H–Si(110) (one Si–H bond per top-layer atom), surface Si atom (bonded to H and 3 Si; 2.0 Å below the adsorbate-free surface's top heavy atom) beside reacted F2 (split into 2 × F (on Si)), coverage 0.80 per nm² by r2SCAN+rVV10 (remark: other products may be lower) -> internuclear distance of the silicon-hydrogen bond 1.49 Å, smallest bond length d(Si–Si) 2.34 Å, d_max(Si–Si) 2.35 Å